Calculated properties

According to DFT-PBE, substitutional Si on the In site in ordered InGa0.5Al0.5O3 [P-6m2, No. 187] (1 in 6) has a substitution energy of -0.83 eV.